| formula | system | functional | remark | local spin population from Voronoi analysis [electrons] |
|---|---|---|---|---|
| silicon-I | $\mathrm{Au_{Si}}$-$\mathrm{C_{i}}$, charge -2, spin 1/2, about Cs symmetry, nucleus: Si with 1 C at 1.82 Å, 3 Si at 2.34 to 2.49 Å and 1 Au at 2.52 Å, 1.82 Å from the atom with the most spin | DD-PBE0 on HSE06 geometries | another electronic state than HSE06's | 0.011 |